DFT results

- BaRh2B2C (I4/mmm): PBE volume 14 Å³/atom
- Sr2EuTaO6 (R-3): the free ion's multiplets free f ion's effective moment at 300 K 3.1 μB
- SrMnCl6 (R3): r²SCAN+U formation energy -1.6 eV/atom
- NaBeH3 (P212121), start: r²SCAN: GW (G0W0@r²SCAN) calculated band gap 8.2 eV